Simulation summary

Compound, System, Method, Remark, Total electron-impact ionization cross section at 10 eV [Å²], Total electron-impact ionization cross section at 12 eV [Å²], Total electron-impact ionization cross section at 15 eV [Å²], Total electron-impact ionization cross section at 20 eV [Å²], Total electron-impact ionization cross section at 30 eV [Å²], Total electron-impact ionization cross section at 50 eV [Å²]
gaseous BCl(PH3), name: chloro(phosphine)boron, binary-encounter-Bethe (BEB) theory on G0W0 levels//ωB97X-D3(BJ), not checked against measurements; a ground state's spin is unsure, 0.121, 0.682, 2.03, 4.72, 8.18, 10.5
gaseous SiI(NMe2), name: (dimethylamido)iodosilicon, binary-encounter-Bethe (BEB) theory on G0W0 levels//ωB97X-D3(BJ), not checked against measurements, 0.522, 2.09, 4.58, 8.64, 13.9, 17.3
gaseous ZnMe(OSiMe3), name: methyl(trimethylsiloxo)zinc, binary-encounter-Bethe (BEB) theory on G0W0 levels//ωB97X-D3(BJ), not checked against measurements, 0.00399, 0.581, 2.58, 7.21, 13.8, 19.2
gaseous ReBr4, name: rhenium tetrabromide, binary-encounter-Bethe (BEB) theory on G0W0 levels//ωB97X-D3(BJ), not checked against measurements, 0.283, 1.38, 5.25, 11.1, 17.9, 22.4
gaseous Mn(CF3)(CO)5, name: pentacarbonyl(trifluoromethyl)manganese, binary-encounter-Bethe (BEB) theory on G0W0 levels//ωB97X-D3(BJ), not checked against measurements, 0.130, 0.593, 1.35, 4.60, 11.8, 19.3
gaseous MoO2(NH2), name: amidodioxomolybdenum, binary-encounter-Bethe (BEB) theory on G0W0 levels//ωB97X-D3(BJ), not checked against measurements, 0.0768, 0.345, 1.45, 3.69, 6.81, 9.61
gaseous C6H5Br, name: bromobenzene, binary-encounter-Bethe (BEB) theory on G0W0 levels//ωB97X-D3(BJ), not checked against measurements, 0.218, 1.16, 3.31, 7.26, 12.8, 17.2
gaseous RhCl(CO)2, name: dicarbonylchlororhodium, binary-encounter-Bethe (BEB) theory on G0W0 levels//ωB97X-D3(BJ), not checked against measurements, 0.0756, 0.809, 2.54, 5.40, 9.97, 13.9
gaseous TeMeCl, name: chloro(methyl)tellurium, binary-encounter-Bethe (BEB) theory on G0W0 levels//ωB97X-D3(BJ), not checked against measurements, 0.560, 1.30, 3.10, 6.08, 9.78, 12.2
gaseous In(hfac), name: (hexafluoroacetylacetonato)indium, binary-encounter-Bethe (BEB) theory on G0W0 levels//ωB97X-D3(BJ), not checked against measurements, 0.0464, 0.641, 1.76, 4.92, 11.4, 18.5
gaseous MnCp(OH), name: (cyclopentadienyl)(hydroxo)manganese, binary-encounter-Bethe (BEB) theory on G0W0 levels//ωB97X-D3(BJ), not checked against measurements, 0.382, 1.20, 3.01, 6.56, 11.8, 16.4
gaseous SiH3(SiMe3), name: (trimethylsilyl)silane, binary-encounter-Bethe (BEB) theory on G0W0 levels//ωB97X-D3(BJ), not checked against measurements, 0.0343, 0.614, 2.70, 7.31, 13.4, 17.6
gaseous WOS2, name: oxodisulfidotungsten, binary-encounter-Bethe (BEB) theory on G0W0 levels//ωB97X-D3(BJ), not checked against measurements, 0.113, 1.06, 3.41, 6.87, 11.2, 14.1
gaseous Sn(SiH3)2, name: bis(silyl)tin, binary-encounter-Bethe (BEB) theory on G0W0 levels//ωB97X-D3(BJ), not checked against measurements, 0.840, 2.04, 4.70, 8.69, 13.1, 15.1
gaseous LaH(OiPr)2, name: hydridodiisopropoxolanthanum, binary-encounter-Bethe (BEB) theory on G0W0 levels//ωB97X-D3(BJ), not checked against measurements, 0.675, 2.09, 5.17, 11.3, 19.9, 27.0
gaseous SnCl2(PMe3), name: dichloro(trimethylphosphine)tin, binary-encounter-Bethe (BEB) theory on G0W0 levels//ωB97X-D3(BJ), not checked against measurements, 0.426, 1.91, 5.24, 11.3, 19.2, 24.7
gaseous Mo(NtBu)Br, name: bromo(tert-butylimido)molybdenum, binary-encounter-Bethe (BEB) theory on G0W0 levels//ωB97X-D3(BJ), not checked against measurements, 0.388, 1.80, 4.82, 10.3, 17.5, 22.9
gaseous ZnCl, name: zinc monochloride, binary-encounter-Bethe (BEB) theory on G0W0 levels//ωB97X-D3(BJ), not checked against measurements, 0.119, 0.493, 1.58, 3.13, 5.16, 6.68
gaseous SiF(NMe2)3, name: tris(dimethylamino)fluorosilane, binary-encounter-Bethe (BEB) theory on G0W0 levels//ωB97X-D3(BJ), not checked against measurements, 0.570, 1.48, 3.73, 9.92, 19.4, 27.4
gaseous SnCl2(NMe2)2, name: dichlorobis(dimethylamido)tin, binary-encounter-Bethe (BEB) theory on G0W0 levels//ωB97X-D3(BJ), not checked against measurements, 0.288, 1.01, 3.88, 10.1, 19.0, 26.0
gaseous ScH(OiPr)2, name: hydridodiisopropoxoscandium, binary-encounter-Bethe (BEB) theory on Hartree-Fock orbitals with an ωB97M-V threshold, not checked against measurements, 0.146, 0.689, 2.47, 7.19, 14.4, 20.6
gaseous BMe3(NCMe), name: (acetonitrile)trimethylboron, binary-encounter-Bethe (BEB) theory on G0W0 levels//ωB97X-D3(BJ), not checked against measurements, 0.111, 0.720, 2.92, 7.24, 13.6, 18.5
gaseous GeCl2(OMe), name: dichloro(methoxo)germanium, binary-encounter-Bethe (BEB) theory on G0W0 levels//ωB97X-D3(BJ), not checked against measurements, 0.0449, 0.267, 1.97, 5.36, 10.1, 13.9
gaseous OsO, name: osmium monoxide, binary-encounter-Bethe (BEB) theory on G0W0 levels//ωB97X-D3(BJ), not checked against measurements; a ground state's spin is unsure; spin-contaminated; lacks the spin-orbit correction, 0.410, 1.27, 2.41, 4.25, 6.42, 7.98